Simulation summary

Within scalar-relativistic LDA, a single gas-phase pair of neutral K and Kr atoms (lowest electronic state found, relative to the separate atoms) (remark: not checked against measurements) is found to have an interaction energy (3.25 Å apart) of -0.009 eV and an interaction energy (3.5 Å apart) of -0.033 eV.

the reaction Ti(HN(CH3)2)(N(CH3)2)2(NH2)(Cp)* → Ti(N(CH3)2)2(NH2)(Cp)* + HN(CH3)2* on N/Ti-terminated TiN(100) was studied in RPBE//rev-vdW-DF2 (remark: this method puts whole depositions too far uphill), where its reaction energy (each species adsorbed separately) equals -1.41 eV.